Simulation summary

Compound, Case, Functional, Remark, e²qQ/h of ⁴⁵Sc [MHz]
baddeleyite-type HfO2, "(Cu_i + Sc_Hf) complex, charge +1, spin 1/2, about C1 symmetry, nucleus: Sc with 7 O at 2.05 to 2.33 Å and 1 Cu at 2.51 Å, part of the defect, 2.51 Å from the atom with the most spin", PBEsol on HSE06 geometries, not checked against measurements, 12.1